Q: What does RPBE on rescaled r2SCAN geometries give for cleavage through a sheet of Cd on Rh sites in the (111) plane of elemental rhodium (Fm-3m) (4.0 Cd atoms/nm² (1 per 4 primitive surface cells), charge-neutral supercell, cleaved between atomic layers 2.19 Å apart) (remark: not checked against measurements; may be of another magnetic state)?
A: The change in work of separation per Cd solute atom vs. the undoped crystal, without surface relaxation is -0.77 eV, the maximum traction under rigid separation (estimated at the r2SCAN peak-traction opening) is 25.7 GPa and the estimated change in peak cohesive stress (σ_max − σ_max,pure)/σ_max,pure at the r2SCAN peak-traction opening is -13.9 %.

Task: estimate the PBEsol on r2SCAN geometries result for vacancy-mediated Sb diffusion in dititanium nitride (P42/mnm) (substitutional on the Ti site, paired with V_Ti) (remark: not checked against measurements; activation energies built on it missed their lab check).
Answer: 3D migration barrier 2.67 eV and energy of the highest solute–vacancy exchange transition state above the lowest-energy solute–vacancy pair 2.22 eV